formula & symmetry & functional & remark & E$_{form}$ [eV atom⁻¹] \\
\hline
Zn$_3$CdO$_4$ & Cm & PBEsol & doubtful: it includes the strain energy of another functional's geometry & -1.3 \\
NbTiHfN$_3$ & I4mm & PBEsol & doubtful: it includes the strain energy of another functional's geometry & -1.7 \\